amorphous indium-gallium oxide (1:2 In:Ga), Ga atom (bonded to 5 O; 3.93 Å from the defect) at an O vacancy holding one H (charge -1; as H on metal; the missing O was bonded to 1 In and 2 Ga; nearest metals Ga at 1.6 Å, In at 1.7 Å, Ga at 2.1 Å, Ga at 3.2 Å and Ga at 3.8 Å) by LAK on r2SCAN geometries (remark: such values missed their lab check; a learned potential made the glass; metals trap two of the electrons, and in HSE06 such forms are almost never as stable as charge +1) -> quadrupole coupling C_Q of ⁷¹Ga -23.4 MHz
amorphous Ga2O3, Ga atom (bonded to 4 O and 1 H; to 4 O without the defect; 1.76 Å from the defect) at an O vacancy holding two H (charge +2; as one H on metal and a hydroxyl; the missing O was bonded to 3 Ga; nearest metals Ga at 1.8 Å, Ga at 1.8 Å, Ga at 2.3 Å, Ga at 2.9 Å and Ga at 3.3 Å) by HSE06 on r2SCAN geometries (remark: such values missed their lab check; a learned potential made the glass) -> quadrupole coupling C_Q of ⁷¹Ga -19.2 MHz
amorphous In-Ga oxide (In:Ga = 1:5), Ga atom (bonded to 4 O; 3.44 Å from the defect) (the higher in coupling of 2 such) at an O vacancy with one H 2.2 Å away (charge -1; as H on metal; the missing O was bonded to 3 Ga; the metals nearest to the vacant site are Ga at 1.5 Å, Ga at 1.6 Å, Ga at 2.2 Å, In at 3.2 Å and Ga at 3.4 Å) by LAK on r2SCAN geometries (remark: such values missed their lab check; a learned potential made the glass; metals trap two of the electrons, and in HSE06 such forms are almost never as stable as charge +1) -> quadrupole coupling C_Q of ⁷¹Ga 11.1 MHz
amorphous gallium-zinc oxide (1:1 Ga:Zn), Ga atom (bonded to 4 O; 3.45 Å from the defect) at an O vacancy holding one H (charge +1; as H on metal; the missing O was bonded to 1 Ga and 2 Zn; nearest metals Zn at 1.6 Å, Zn at 1.9 Å, Ga at 2.8 Å, Ga at 3.2 Å and Ga at 3.4 Å) by r²SCAN (remark: such values missed their lab check; a learned potential made the glass; includes a lasting rearrangement of the glass) -> quadrupole coupling C_Q of ⁷¹Ga 19.4 MHz, field-gradient asymmetry η 0.23
amorphous Ga-Zn oxide (Ga:Zn = 2:1), Ga atom (bonded to 5 O; 3.60 Å from the defect) at an O vacancy holding one H (charge +1; as H on metal; the missing O was bonded to 2 Ga and 1 Zn; nearest metals Ga at 1.7 Å, Zn at 1.8 Å, Ga at 3.0 Å, Zn at 3.3 Å and Ga at 3.5 Å) by LAK on r2SCAN geometries (remark: such values missed their lab check; a learned potential made the glass; the sign means little, as η is near 1) -> quadrupole coupling C_Q of ⁷¹Ga -11.4 MHz
amorphous gallium-zinc oxide (5:1 Ga:Zn), Ga atom (bonded to 4 O; 3.60 Å from the defect) at interstitial H (charge -1; as a hydroxyl; nearest metals Ga at 2.3 Å, Ga at 2.3 Å, Zn at 3.0 Å, Ga at 3.0 Å and Ga at 3.1 Å) by HSE06 on r2SCAN geometries (remark: such values missed their lab check; a learned potential made the glass; the structure isn't a minimum in HSE06; metals trap two of the electrons) -> quadrupole coupling C_Q of ⁷¹Ga -17.3 MHz
amorphous In-Ga-Zn-O (In:Ga:Zn = 2:3:1), Ga atom (bonded to 4 O; 3.91 Å from the defect) at interstitial H (charge +1; as a hydroxyl; nearest metals Ga at 2.3 Å, Ga at 2.5 Å, Ga at 2.5 Å, Ga at 2.9 Å and Zn at 3.0 Å) by r²SCAN (remark: such values missed their lab check; a learned potential made the glass; includes a lasting rearrangement of the glass) -> quadrupole coupling C_Q of ⁷¹Ga -16.6 MHz, field-gradient asymmetry η 0.39